Simulation summary

Within DFT (PBEsol), one W adatom on strained Pt(111) (ε<sub>xx</sub> = ε<sub>yy</sub> = +3%) is found to have a minimum adatom–Pt distance at the TS of the lowest-barrier hop of 2.30 angstrom, a transition-state height above the clean surface's topmost atom, for the lowest-barrier hop of 1.44 angstrom, a q<sub>Bader</sub> at the saddle point of the easiest hop of 1.05 e and a magnitude of the adatom's Hirshfeld spin moment at the transition state of the lowest-barrier hop of 0.00 μ_B.